PBE predicts that the neutral In vacancy in AlAs₃In₂ (I4̄m2, No. 119) (30-atom cell) has a mean radial shift ⟨Δr⟩ of the defect's first neighbours (negative if inward) of -0.339 angstrom and a largest atomic shift in the host crystal of 0.434 angstrom.
PBEsol gives a neutral Al antisite on the Li site in Al₂LiRh (I4/mmm, No. 139) (under +2% of biaxial strain in the (001) plane, 32-atom cell) a mean radial shift ⟨Δr⟩ of the defect's first neighbours (negative if inward) of 0.021 angstrom and a largest atomic shift in the host crystal of 0.106 angstrom.
PBEsol predicts that the neutral Mg vacancy in CsCl-type AuMg (32-atom cell) has a mean radial shift ⟨Δr⟩ of the defect's first neighbours (negative if inward) of -0.042 angstrom and a largest atomic shift in the host crystal of 0.042 angstrom.
PBE+D3(BJ) gives the neutral Sn vacancy in alpha-tin(II) oxide (P4/nmm, No. 129) (under +0.5% of biaxial strain in the (001) plane, 32-atom cell) a mean radial shift ⟨Δr⟩ of the defect's first neighbours (negative if inward) of 0.193 angstrom and a largest atomic shift in the host crystal of 0.194 angstrom.
PBEsol predicts that the neutral In vacancy (site 2 of 4) in As₅GaIn₄ (Cm, No. 8) (30-atom cell) has a mean radial shift ⟨Δr⟩ of the defect's first neighbours (negative if inward) of -0.403 angstrom and a largest atomic shift in the host crystal of 0.409 angstrom.
PBE+D3(BJ) predicts that a neutral S vacancy in Al4TeSe2S (P3m1) (32-atom cell) has a mean radial shift ⟨Δr⟩ of the defect's first neighbours (negative if inward) of -0.131 angstrom and a largest atomic shift in the host crystal of 0.133 angstrom.
PBE+D3(BJ) predicts that the neutral Zr vacancy in S₂Se₂TiZr (P3̄m1, No. 164) (24-atom cell) has a mean radial shift ⟨Δr⟩ of the defect's first neighbours (negative if inward) of 0.013 angstrom and a largest atomic shift in the host crystal of 0.033 angstrom.
PBEsol predicts that the neutral Ni vacancy (site 3 of 4) in CoNi₄Si₄Ti₃ (Pm, No. 6) (24-atom cell) has a mean radial shift ⟨Δr⟩ of the defect's first neighbours (negative if inward) of -0.140 angstrom and a largest atomic shift in the host crystal of 0.184 angstrom.
PBEsol predicts that the neutral Cr vacancy (site 1 of 2) in Cr₃O₈W (Cmmm, No. 65) (24-atom cell) has a mean radial shift ⟨Δr⟩ of the defect's first neighbours (negative if inward) of 0.165 angstrom and a largest atomic shift in the host crystal of 0.269 angstrom.
PBE predicts that the neutral Ca vacancy in CaGa₂ (P6₃/mmc, No. 194) (24-atom cell) has a mean radial shift ⟨Δr⟩ of the defect's first neighbours (negative if inward) of -0.077 angstrom and a largest atomic shift in the host crystal of 0.154 angstrom.
PBEsol predicts that the neutral Ga vacancy (site 1 of 2) in AlGa₂O₆Sc (Cm, No. 8) (30-atom cell) has a mean radial shift ⟨Δr⟩ of the defect's first neighbours (negative if inward) of 0.230 angstrom and a largest atomic shift in the host crystal of 0.351 angstrom.
r2SCAN predicts that the neutral Sb vacancy (site 2 of 2) in Mg₃P₄Sb₂ (P4̄3m, No. 215) (36-atom cell) has a mean radial shift ⟨Δr⟩ of the defect's first neighbours (negative if inward) of 0.232 angstrom and a largest atomic shift in the host crystal of 0.232 angstrom.
LDA predicts that the neutral O vacancy in rutile (titanium(IV) oxide) (24-atom cell) has a mean radial shift ⟨Δr⟩ of the defect's first neighbours (negative if inward) of 0.328 angstrom and a largest atomic shift in the host crystal of 0.387 angstrom.
PBE gives a neutral K vacancy in KO4I (I41/a) (24-atom cell) a mean radial shift ⟨Δr⟩ of the defect's first neighbours (negative if inward) of 0.054 angstrom and a largest atomic shift in the host crystal of 0.155 angstrom.
r2SCAN gives the neutral Ge vacancy (site 2 of 2) in Ge₃O₈Si (C2, No. 5) (24-atom cell) a mean radial shift ⟨Δr⟩ of the defect's first neighbours (negative if inward) of -0.374 angstrom and a largest atomic shift in the host crystal of 0.704 angstrom.
LDA gives a neutral Pd antisite on the Se site in PdSeTe (P3m1, No. 156) (27-atom cell) a mean radial shift ⟨Δr⟩ of the defect's first neighbours (negative if inward) of 0.029 angstrom and a largest atomic shift in the host crystal of 0.258 angstrom.